Calculations on CuScOS [P4/nmm] with r²SCAN (remark: without LO-TO splitting) yield a highest zone-center phonon of 592 cm⁻¹.